{"formula": "Ge3Si", "sg": "P-4m2", "case": "at p = 6 GPa", "xc": "PET-OMat-S (machine-learned potential)", "Tr(κ_L)/3 at 300 K [W/(m·K)]": 52.67, "in-plane (⊥ c) lattice thermal conductivity at 300 K [W/(m·K)]": 54.37, "lattice thermal conductivity parallel to c (300 K) [W/(m·K)]": 49.28, "lattice thermal conductivity (κ_xx + κ_yy + κ_zz)/3 at 300 K with one isotope per element [W/(m·K)]": 59.53}
{"formula": "Sn3Se4Te2", "sg": "P-3m1", "case": "+1.6% uniaxial strain along [11-20], other dimensions held", "xc": "r²SCAN+D3(BJ)", "average nearest-neighbor distance ⟨d_NN⟩ [Å]": 2.775, "min. Sn–1NN distance [Å]": 2.734, "first-shell Sn bond distance (max.) [Å]": 2.908}
{"formula": "TiPtNiZn", "sg": "I-4m2", "xc": "MGGAC", "⟨v_F⟩ [10⁵ m/s]": 1.763}
{"formula": "As4CdMgSi2", "sg": "I-4", "case": "ε = +2.4% along [110], all other strain components zero", "xc": "PBEsol", "remark": "without LO-TO splitting", "highest phonon wavenumber at q = 0 (without LO–TO splitting) [cm^-1]": 378}
{"formula": "Co2PtTi", "sg": "P4/mmm", "xc": "mBEEF", "remark": "doubtful", "calculated electronic band gap [eV]": 0.0}
{"formula": "tellurium disulfide", "sg": "C2", "xc": "rev-vdW-DF2", "remark": "doubtful: it relaxed to a cell whose proportions differ from the given one's by over 8%", "calculated lowest direct band-gap energy E_dir [eV]": 1.197}
{"formula": "HgTlAlSeTe3", "sg": "P1", "xc": "TM", "remark": "doubtful", "conduction-band effective mass [m_0]": 0.20}
{"formula": "As4Ba3Mg2Sr", "sg": "Cm", "xc": "HSE06", "remark": "doubtful: it includes the strain energy of another functional's geometry", "Ba2MgAs2–Sr2MgAs2 mixing energy (Cmc21 endmembers as reference) [meV atom⁻¹]": -7.686}
{"formula": "GeMo2", "sg": "P-3m1", "xc": "HSE03", "mean atomic volume [Å³/atom]": 15}
{"formula": "Ca2CoNiP4Pd2", "sg": "C222", "xc": "WC", "net spin moment [μB per atom]": 0.1}
{"formula": "PbCdSn2Se4", "sg": "C2/m", "xc": "PET-OMat-S (machine-learned potential)", "remark": "without LO-TO splitting", "highest phonon wavenumber at q = 0 (without LO–TO splitting) [cm^-1]": 143}
{"formula": "AgCoNi2", "sg": "R-3m", "xc": "EAM (force field)", "G_Hill [GPa]": 40.91, "E_Hill [GPa]": 110.9, "elastic modulus C11 [GPa]": 195.9, "elastic modulus C12 [GPa]": 98.83, "elastic modulus C13 [GPa]": 82.84, "elastic modulus C33 [GPa]": 234.1}